Formula & Case & Functional & Remark & Change in specific resistance relative to the clean grain boundary [fΩ m²] & Resistance-area product [fΩ m²] & 1 − T̄ (T̄ = mean electron transmission probability) [%] & Conductance per area from the Landauer formula [×10¹⁵ S/m²] \\
\hline
substitutional Mn on the Ni site at the Σ5(210)[001] symmetric tilt grain boundary of CsCl-type NiAl & 1.36 solute atoms/nm² & PBEsol + Landauer transport & the same calculation in r2SCAN missed its lab check on pure metals' clean boundaries; what a magnetic solute adds depends strongly on the functional; may not be converged & 0.141 & 0.924 & 48.6 & 0.5257 \\
Sn at the Σ17 (530)[001] symmetric tilt grain boundary in bcc Mo & substituting for Mo, 1.15 solute atoms per nm² & r²SCAN + Landauer transport & this method missed its lab check on pure metals' clean boundaries; may not be converged & 0.053 & 0.914 & 52.2 & 0.5717 \\